Simulation summary

Y3ScS8 (P1) was studied in PBEsol, where its hole mass (harmonic mean over directions) equals 0.920 m_e, its shear modulus (Hill average) equals 31.54 GPa, its Young's modulus (Hill average) equals 83.46 GPa, its highest zone-centre vibration of the computed cell equals 502.3 cm⁻¹, its energy of mixing from YS2 and ScS2 in the C2/m structure equals 10.13 meV/atom and its Poisson's ratio (Hill average) equals 0.323.

Within MACE-MPA-0 (machine-learned potential), MnMo2Fe (F-43m, #216) is found to have a lowest optical phonon at the zone centre (negative if imaginary) of 195.8 cm⁻¹.

BaCO3 (C2/m, #12) was studied in HISS+SOC, where its computed smallest direct gap equals 6.943 eV.

CdTlN3O6 (R3) was studied in r²SCAN (remark: without LO-TO splitting), where its top optical phonon equals 1370 cm⁻¹.